First-principles data

* Si (silicon), Si self-interstitial complexed with B at a substitutional site (Si_i–B_Si), net spin moment: 0 μB for charge +1, 1 μB for charge 0: HSE (remark: one charge is never the lowest (negative U)) mass-weighted displacement ΔQ between the charge states (+1/0) 4.79 amu^½ Å, largest displacement of an atom between the charge states (+1/0) 0.57 Å
* ferroelectric orthorhombic hafnia, W substituting for Hf (W_Hf), net spin moment: 1 μB for charge -5, 0 μB for charge -6: HSE (remark: one charge is never the lowest (negative U); the same atoms are lower as another defect; an unsure charge correction) mass-weighted displacement ΔQ between the charge states (-5/-6) 7.54 amu^½ Å, largest displacement of an atom between the charge states (-5/-6) 0.48 Å
* alpha-quartz silicon dioxide in P3221, interstitial H complexed with P substituting for Si (H_i–P_Si), net magnetization 1 μB (q = +1), 0 μB (q = 0), metastable geometry for q = +1: HISS (remark: one charge is never the lowest (negative U)) mass-weighted displacement ΔQ between the charge states (+1/0) 4.47 amu^½ Å, largest displacement of an atom between the charge states (+1/0) 0.78 Å
* 4H-silicon carbide, Si monovacancy complexed with Mg substituting for Si (V_Si–Mg_Si), at the h site of Si and the k site of Si, spin moment 2 μB in charge state -2 and 3 μB in charge state -3: r²SCAN (remark: the same atoms are lower as another defect; the spin is unsure; may be a broken-symmetry spin state; the pair isn't bound at some charges) mass-weighted displacement ΔQ between the charge states (-2/-3) 0.61 amu^½ Å, largest displacement of an atom between the charge states (-2/-3) 0.05 Å
* InGaZnO4 (IGZO) in P2/m, Li substituting for Zn complexed with Li substituting for Zn (Li_Zn–Li_Zn), ordered cation arrangement, net magnetization 0 μB (q = 0), 1 μB (q = -1), local-minimum rather than ground-state structure for q = -1: HISS mass-weighted displacement ΔQ between the charge states (0/-1) 7.50 amu^½ Å, largest displacement of an atom between the charge states (0/-1) 1.25 Å
* AlN (aluminum nitride), nitrogen–aluminum divacancy (V_N–V_Al), net spin moment: 0 μB for charge +2, 1 μB for charge +1: DD-r²SCAN (remark: the spin is unsure; may be a broken-symmetry spin state) mass-weighted displacement ΔQ between the charge states (+2/+1) 1.25 amu^½ Å, largest displacement of an atom between the charge states (+2/+1) 0.11 Å
* α-aluminum oxide in R-3c, As substituting for Al (As_Al), net spin moment: 0 μB for charge 0, 1 μB for charge -1: DD-r²SCAN mass-weighted displacement ΔQ between the charge states (0/-1) 5.22 amu^½ Å, largest displacement of an atom between the charge states (0/-1) 0.56 Å
* wurtzite GaN in P63mc, Cd on Ga's site next to Cd on Ga's site, net spin 1 μB at charge -1 and 0 μB at charge -2: DD-r²SCAN (remark: the pair isn't bound at some charges) mass-weighted displacement ΔQ between the charge states (-1/-2) 1.43 amu^½ Å, largest displacement of an atom between the charge states (-1/-2) 0.07 Å
* β-Ga2O3 in C2/m, Re on Ga's site, on the Ga site with 6 O neighbours at a mean 2.00 Å, net spin 1 μB at charge +3 and 2 μB at charge +2: HSE mass-weighted displacement ΔQ between the charge states (+3/+2) 2.17 amu^½ Å, largest displacement of an atom between the charge states (+3/+2) 0.14 Å
* rutile TiO2 in P42/mnm, Ni on Ti's site, net spin 1 μB at charge +1 and 0 μB at charge 0: HSE (remark: one charge is never the lowest (negative U); the spin is unsure; the same atoms are lower as another defect; depends on the cell's size) mass-weighted displacement ΔQ between the charge states (+1/0) 3.20 amu^½ Å, largest displacement of an atom between the charge states (+1/0) 0.30 Å
* Ge (germanium), S at a substitutional site complexed with Ga at a substitutional site (S_Ge–Ga_Ge), net spin moment: 1 μB for charge 0, 0 μB for charge -1: HISS (remark: it has rearranged away from the named sites) mass-weighted displacement ΔQ between the charge states (0/-1) 5.68 amu^½ Å, largest displacement of an atom between the charge states (0/-1) 0.67 Å
* rutile stannic oxide in P42/mnm, Zn substituting for Sn (Zn_Sn), net spin moment: 2 μB for charge 0, 1 μB for charge -1: HISS (remark: the same atoms are lower as another defect) mass-weighted displacement ΔQ between the charge states (0/-1) 3.52 amu^½ Å, largest displacement of an atom between the charge states (0/-1) 0.20 Å
* alpha-quartz GeO2 in P3121, N on O's site, net spin 2 μB at charge +1 and 1 μB at charge 0: DD-r²SCAN (remark: the same atoms are lower as another defect) mass-weighted displacement ΔQ between the charge states (+1/0) 4.09 amu^½ Å, largest displacement of an atom between the charge states (+1/0) 0.39 Å
* MgO (magnesia), Re substituting for Mg (Re_Mg), net spin moment: 1 μB for charge +4, 2 μB for charge +3: r²SCAN (remark: an unsure charge correction; one charge would lose its carrier to a band) mass-weighted displacement ΔQ between the charge states (+4/+3) 0.99 amu^½ Å, largest displacement of an atom between the charge states (+4/+3) 0.08 Å
* monoclinic zirconium dioxide, C substituting for O (C_O), oxygen site having 3 zirconium neighbours, mean distance 2.09 Å, excess of spin-up over spin-down worth 0 μB at charge +6 and 1 μB at charge +5: r²SCAN (remark: it has rearranged away from the named sites; one charge is never the lowest (negative U); an unsure charge correction) mass-weighted displacement ΔQ between the charge states (+6/+5) 2.51 amu^½ Å, largest displacement of an atom between the charge states (+6/+5) 0.25 Å
* interstitial O near the a-HfO2/a-InGaZnO4 interface, 1.1 Å into the amorphous HfO2 from interface 2, bonded to 1 Hf + 1 O + 1 Zn at charge +2, bonded to 3 Hf at charge -2: HSE (remark: one site in one model; its depth differs with its charge; this method missed its lab check; includes rebonding) mass-weighted displacement ΔQ between the charge states (+2/0) 20.4 amu^½ Å
* O-vacancy defect near the interface between SiO2 and GaN(1-100), 5.4 Å deep in the a-SiO2 layer measured from interface 1, bonded to 2 Si: HSE (remark: one site in one model; this method missed its lab check; includes rebonding) mass-weighted displacement ΔQ between the charge states (+2/0) 9.6 amu^½ Å
* ZnO (zinc(II) oxide), O monovacancy complexed with Ga substituting for Zn (V_O–Ga_Zn), net magnetization 0 μB (q = +3), 1 μB (q = +2), metastable geometry for q = +3: HSE (remark: one charge is never the lowest (negative U); the pair isn't bound at some charges) mass-weighted displacement ΔQ between the charge states (+3/+2) 5.89 amu^½ Å, largest displacement of an atom between the charge states (+3/+2) 0.54 Å